crystal  symmetry  method  remark  result
KMg4P3  R-3m  DFT (PBEsol)  -  orientationally averaged effective hole mass (harmonic average) 0.407 m0; Voigt–Reuss–Hill shear modulus 28.76 GPa; polycrystalline Young's modulus (Hill) 70.31 GPa; elastic tensor component C11 96.80 GPa; elastic tensor component C12 37.01 GPa
Sr2AgAuO4  C2/m  DFT (PBEsol)  doubtful  orientationally averaged effective hole mass (harmonic average) 1.543 m0
Mg2Zn2STeSe2  Pmm2  DFT (r2SCAN)  doubtful  orientationally averaged effective hole mass (harmonic average) 0.524 m0
InGa3Bi4S4  P1  BEEF-vdW  -  orientationally averaged effective hole mass (harmonic average) 0.238 m0; InBiS–GaBiS mixing energy (C2/m endmembers as reference) 1.085 meV atom⁻¹
Ba4RhAsBr2  P2/m  WC  doubtful  orientationally averaged effective hole mass (harmonic average) 0.955 m0
LiScAuIn  F-43m  DFT (LDA)  -  orientationally averaged effective hole mass (harmonic average) 0.386 m0
trititanium tetranitride  R-3m  mBJ  -  orientationally averaged effective hole mass (harmonic average) 0.291 m0
Mg2HgZnTe3Se  Pm  DFT (r2SCAN)  -  orientationally averaged effective hole mass (harmonic average) 0.582 m0; maximum zone-centre phonon frequency ω_max of the modelled cell 267.7 cm-1; Mg2HgZnTe4–Mg2HgZnSe4 mixing energy (Pmm2 endmembers as reference) 9.473 meV atom⁻¹
Mg2PtO4  Cmmm  DFT (r2SCAN)  -  orientationally averaged effective hole mass (harmonic average) 1.630 m0
KLi5H4At2  C222  optB88-vdW  doubtful  orientationally averaged effective hole mass (harmonic average) 1.089 m0
BaFe2O6  P-31m  DFT (r2SCAN)  not the ground state  orientationally averaged effective hole mass (harmonic average) 0.882 m0; maximum zone-centre phonon frequency ω_max of the modelled cell 687.1 cm-1; highest spin magnetic moment among all atomic sites 2.396 μB
In2SSe2  Cc  optB88-vdW  -  orientationally averaged effective hole mass (harmonic average) 0.475 m0
RbMgScCl6  P312  DFT (PBEsol)  doubtful  orientationally averaged effective hole mass (harmonic average) 2.986 m0
Ba2SrSO6  Fm-3m  DFT (LDA)  -  orientationally averaged effective hole mass (harmonic average) 1.930 m0; Voigt–Reuss–Hill shear modulus 72.36 GPa; polycrystalline Young's modulus (Hill) 184.8 GPa; ν (Hill average) 0.277; polycrystalline P-wave velocity 6.154 km s⁻¹
NaLaTe2  R-3m  DFT (PBEsol)  -  orientationally averaged effective hole mass (harmonic average) 0.802 m0; Voigt–Reuss–Hill shear modulus 16.03 GPa; polycrystalline Young's modulus (Hill) 40.56 GPa; elastic tensor component C11 59.25 GPa; elastic tensor component C12 18.18 GPa
InSi3C3N  Pm  SCAN+rVV10  doubtful  orientationally averaged effective hole mass (harmonic average) 0.616 m0
CsCd2BO3Cl2  R32  r2SCAN+D3(BJ)  -  orientationally averaged effective hole mass (harmonic average) 2.157 m0; maximum zone-centre phonon frequency ω_max of the modelled cell 1242 cm-1
NaSrSeCl  R3m  DFT (r2SCAN)  doubtful  orientationally averaged effective hole mass (harmonic average) 1.150 m0
In4AlP4Sb  R3m  MGGAC  -  orientationally averaged effective hole mass (harmonic average) 0.317 m0
TaNS  C2/m  DFT (r2SCAN)  -  orientationally averaged effective hole mass (harmonic average) 1.104 m0
CsRbLi2Te2  P4mm  optB88-vdW  -  orientationally averaged effective hole mass (harmonic average) 0.764 m0
LiZrRuP  F-43m  DFT (r2SCAN)  -  orientationally averaged effective hole mass (harmonic average) 0.637 m0
BaCaHf2O6  Imm2  DFT (PBEsol)  -  orientationally averaged effective hole mass (harmonic average) 0.886 m0
CaCdSe2  R-3m  DFT (PBEsol)  doubtful  orientationally averaged effective hole mass (harmonic average) 0.404 m0
K2HfWO6  Fm-3m  DFT (PBEsol)  doubtful  orientationally averaged effective hole mass (harmonic average) 1.513 m0
ordered Al0.6In0.4As  Imm2  TM  -  orientationally averaged effective hole mass (harmonic average) 0.208 m0
Cu2CaGeTe4  I-42m  DFT (PBEsol)  doubtful  orientationally averaged effective hole mass (harmonic average) 0.467 m0
ScAgSSe  R3m  DFT (LDA)  -  orientationally averaged effective hole mass (harmonic average) 0.339 m0
MgCdZn2S4  P-42m  r2SCAN+D4  -  orientationally averaged effective hole mass (harmonic average) 0.479 m0
zinc titanium nitride  P3m1  DFT (LDA)  -  orientationally averaged effective hole mass (harmonic average) 0.407 m0
Sc2InY2N5  I4mm  DFT (PBEsol)  doubtful: the gap is so narrow that the bands may be inverted  orientationally averaged effective hole mass (harmonic average) 0.380 m0
Rb2AuBr  R-3m  DFT (r2SCAN)  -  orientationally averaged effective hole mass (harmonic average) 3.308 m0